crystal; space group; system; method; remark; total magnetic moment per atom [μB/atom]
o-LuFeO3(100); -; thickness t = 11.0 Å; HSE12s; -; 1.0
tetragonal Mn2GaGe(110); I4mm; thickness t = 5.7 Å; r2SCAN; -; 1.9
Na2AuCoO4; Amm2; (010) surface, 7.2 Å film; PBEsol+U; not the ground state; 0.2
MnFeSi; P-62m; (10-10) surface, 16.4 Å film; r2SCAN; -; 1.7
Mn2TiS4; C2/m; -; HSE06; doubtful: the run may have ended in a false, metastable or unconverged electronic or spin state; 1.2
trigonal CsCrVCl6(11-20); P312; thickness t = 12.4 Å; HSE06; -; 0.7
monoclinic Cs3KNiO4; Cm; -; LDA; -; 0.2
Sr2Mn2SnO8; C2/m; (110) surface, 5.2 Å film; HISS; -; 0.5
monoclinic sodium nickel oxide (NaNiO2); P21/c; (010) facet, thickness t = 4.5 Å; HSE06; -; 0.2
monoclinic Co10InRh3Ni2; Pm; -; PBEsol; -; 1.2
monoclinic SrAgCrTe3(010); P21/m; thickness t = 8.4 Å; TASK; -; 0.5
tetragonal UFe2Si2; I4/mmm; -; LDA; -; 0.0
K2NiF4-type Sr2VO4; -; -; r2SCAN+rVV10; -; 0.1
MnNi3Ga; C2/c; -; LDA; -; 0.8
orthorhombic Fe2Co4Si3Ge; Pmm2; -; OFR2; -; 0.5
orthorhombic Mo3PbO8; Immm; -; PBEsol; -; 0.2
triclinic MnCoPt4Ni8; P-1; -; PBEsol; -; 0.8
orthorhombic RuNi5(010); Pmmn; thickness t = 7.5 Å; HSE06; -; 1.1
monoclinic Na2Cu2CrTe4(010); C2/m; thickness t = 4.0 Å; PBEsol; -; 0.2
tetragonal manganese aluminum (MnAl); P4/mmm; -; PBEsol+SOC; -; 1.1
cubic Ba2EuReO6(110); Fm-3m; thickness t = 11.9 Å; HSE06; not the ground state; 0.8
monoclinic Mn2Pd3Au6; C2/m; -; r2SCAN; -; 0.8
NaFeH3; P63/mmc; (11-20) surface, 5.0 Å film; HSE06; doubtful: the cells may be in different spin or electronic states, so their differences needn't come from the stated change; 0.4
orthorhombic sodium copper trifluoride (NaCuF3); Pnma; (001) facet, thickness t = 5.4 Å; r2SCAN+D4; -; 0.2